DFT-PBEsol run on hexagonal IrAl₂ (P6̄2m, No. 189) finished: DOS near E_F (about ±0.2 eV) = 0.243 states/eV per atom, VRH shear modulus G = 80.51 GPa, isotropic Young's modulus in the Voigt–Reuss–Hill (VRH) scheme = 210.7 GPa, C11 = 331.3 GPa, C12 = 169.3 GPa, C13 = 98.91 GPa
mBEEF run on hexagonal Au₂Sb (P6₃/mmc, No. 194) finished: DOS near E_F (about ±0.2 eV) = 0.335 states/eV per atom
BEEF-vdW run on orthorhombic YZrCu₂ (Amm2, No. 38), on the lattice of YZrPd2 finished: DOS near E_F (about ±0.2 eV) = 1.094 states/eV per atom, ⟨v_F⟩ = 2.001 10⁵ m/s
DFT-PBEsol run on tetragonal ZrSe (P4/nmm, No. 129), on the lattice of ZrS finished: DOS near E_F (about ±0.2 eV) = 0.648 states/eV per atom, ⟨v_F⟩ = 4.519 10⁵ m/s
DFT-HSE06 run on orthorhombic NbWGe₂Si₂ (Cmmm, No. 65) finished: DOS near E_F (about ±0.2 eV) = 0.213 states/eV per atom
HISS+SOC run on tetragonal LaZn₅P (P4/mmm, No. 123), on the lattice of LaPd5P finished: DOS near E_F (about ±0.2 eV) = 0.366 states/eV per atom
r²SCAN+rVV10 run on cubic Pd₂AgAs (Fm3̄m, No. 225) finished: DOS near E_F (about ±0.2 eV) = 0.382 states/eV per atom, ⟨v_F⟩ = 7.119 10⁵ m/s
r²SCAN+D3(BJ) run on hexagonal VHfS₄ (P6̄m2, No. 187), on the lattice of WHfS4 finished: DOS near E_F (about ±0.2 eV) = 0.078 states/eV per atom, spin polarisation in the vicinity of the Fermi level = 75.03 %, largest atomic spin magnetic moment = 1.079 μB
r²SCAN-L run on hexagonal InPd (P6₃/mmc, No. 194), on the lattice of InCu finished: DOS near E_F (about ±0.2 eV) = 0.354 states/eV per atom, ⟨v_F⟩ = 9.052 10⁵ m/s
SCAN run on tetragonal CoRh₂Pd (I4̄m2, No. 119) finished: DOS near E_F (about ±0.2 eV) = 1.199 states/eV per atom, ⟨v_F⟩ = 2.651 10⁵ m/s, spin polarisation in the vicinity of the Fermi level = 0.70 %, largest atomic spin magnetic moment = 2.257 μB
DFT-PBEsol run on orthorhombic Y₂NiGe (Amm2, No. 38) finished: DOS near E_F (about ±0.2 eV) = 0.705 states/eV per atom, ⟨v_F⟩ = 2.589 10⁵ m/s, VRH shear modulus G = 39.77 GPa, isotropic Young's modulus in the Voigt–Reuss–Hill (VRH) scheme = 103.0 GPa, polycrystalline Poisson's ratio ν (Hill average) = 0.295, polycrystalline P-wave velocity = 4.729 km s⁻¹
HISS+SOC run on hexagonal Ba₂Ga₃Si (P6̄m2, No. 187) finished: DOS near E_F (about ±0.2 eV) = 0.415 states/eV per atom